{"formula": "single arsenic vacancy near the interface of fully strained In₀.₅Ga₀.₅As on (001)-oriented InP", "case": "9.6 Å into the In0.5Ga0.5As from interface 2, at a site bonded to 2 Ga + 2 In", "xc": "HSE06", "remark": "one site in one model; a metastable level; this method missed its lab check", "defect level above the In₀.₅Ga₀.₅As VBM for a change of charge from +3 to +2 with atoms frozen in the initial-state geometry [eV]": 0.53, "reorganization energy in the final charge state, q = +3 → +2 [eV]": 0.50, "mass-weighted distortion ΔQ (+3/+2) [amu^½ Å]": 10.0}